DFT results

DFT (PBEsol) run on FeS, nanosheet, -0.75% in-plane uniaxial strain perpendicular to the shortest lattice vector finished: density of states within about 0.2 eV of the Fermi level = 0.507 states/eV per atom, energy relative to the unstrained cell = 0.253 meV/atom, uniaxial stress, positive in tension = -0.295 N/m
DFT (PBEsol) run on MnFeNi in #44, (001) plane strained biaxially by +2.4%, remaining dimensions unchanged (remark: doubtful: the average over energy may be far from the value at the Fermi level itself, and can even change the other way) finished: density of states within about 0.2 eV of the Fermi level = 1.555 states/eV per atom
DFT (PBEsol) run on Pt3PdGe2Si2 in #6 finished: density = 12.01 g/cm³, mean distance to the nearest neighbour = 2.462 Å, lattice constant a = 5.684 Å, lattice constant b = 3.613 Å, lattice constant c = 6.014 Å, β of the conventional cell = 90.10 °
PET-OMat-S+D3(BJ) (machine-learned potential) run on WMoSe3Te in P3m1, -2.25% uniaxial strain along [1-100] (remark: without LO-TO splitting) finished: highest zone-center phonon = 344 cm-1
MACE-MPA-0+D3(BJ) (machine-learned potential) run on PAsO4 in #62, -2.4% biaxial strain parallel to (001) (remark: without LO-TO splitting) finished: highest zone-center phonon = 1122 cm-1
DFT (PBE) run on TiV2NbO8 in #12, +0.5% biaxial strain parallel to (010) finished: lattice constant a = 9.389 Å, lattice constant b = 5.901 Å, lattice constant c = 4.696 Å, density = 4.732 g/cm³, mean distance to the nearest neighbour = 1.961 Å, shortest distance from V to its first shell of neighbours = 1.954 Å
DFT-LDA run on Ba3S2Se in #187 finished: electron effective mass = 0.60 m_e
DFT (PBE) run on SnSi2Ge3 in I-4m2, +1.5% biaxial strain in the (001) plane finished: theoretical band gap = 0.15 eV
HSE06@PBE run on In2S3 in R-3m finished: theoretical band gap = 1.21 eV [lab value: In2S3 (β, I41/amd): band gap 2.0 eV]
HSE06@PBE run on HgSbSeS2, nanosheet finished: ionization potential = 6.38 eV
PET-OMat-S (machine-learned potential) run on Ta2VTiSi4 in #25 finished: volume = 15.1 Å³/atom
r2SCAN+D3(BJ) run on TaWS4 in #187, -1.5% biaxial strain parallel to (0001) finished: strain normal to the (0001) plane = 0.426 %
DFT (PBE) run on HfPtSi in F-43m, +1% uniaxial strain along [001] finished: energy relative to the unstrained cell = 0.723 meV/atom, uniaxial stress, positive in tension = 1.261 GPa
r2SCAN meta-GGA run on SnSiO4 in Pmma finished: longest distance from O to its first shell of neighbours = 1.891 Å
DFT (PBE) run on TiN in #225, at the lattice parameters of HfN (remark: without LO-TO splitting) finished: highest zone-center phonon = 283 cm-1
DFT (PBEsol) run on rock-salt RbBr in Fm-3m, +3% biaxial strain in the (110) plane finished: static dielectric constant = 5.7 [lab value: unstrained RbBr (Fm-3m): static permittivity 4.87]